Task: estimate the HSE06 result for a N–C defect pair (N_Ge–C_Ge) in diamond-cubic Ge (space group Fd-3m, cubic) (at the measured lattice, charge 0, spin 1/2, about C3v symmetry, nucleus: Ge with 4 Ge at 2.45 Å, 7.51 Å from the atom with the most spin, mean of 3 alike) (remark: the isotropic part lacks core polarization).
Answer: ⁷³Ge Fermi contact hyperfine interaction -1.31 MHz and uniaxial part (A∥ − A_iso)/2 of the Ge-73 hyperfine tensor -0.40 MHz

Task: estimate the PBEsol on HSE06 geometries result for a vacancy–Sb defect pair (V_Ge–Sb_Ge) in rutile GeO2 (charge -2, spin 1/2, about C1 symmetry, nucleus: Ge with 6 O at 1.85 to 1.91 Å, 1.91 Å from the atom with the most spin) (remark: the isotropic part lacks core polarization).
Answer: ⁷³Ge Fermi contact hyperfine interaction 10.9 MHz and uniaxial part (A∥ − A_iso)/2 of the Ge-73 hyperfine tensor -0.14 MHz

Q: What does DD-PBE0 on HSE06 geometries give for Ta incorporated on the Si sublattice (Ta_Si) in zinc-blende Si0.5Ge0.5 (an ordered alloy, charge 0, spin 1/2, about D2d symmetry, nucleus: Ge with 4 Si at 2.40 Å, 8.21 Å from the atom with the most spin, mean of 8 alike) (remark: the isotropic part lacks core polarization)?
A: The ⁷³Ge Fermi contact hyperfine interaction is -0.74 MHz and the uniaxial part (A∥ − A_iso)/2 of the Ge-73 hyperfine tensor is -0.03 MHz.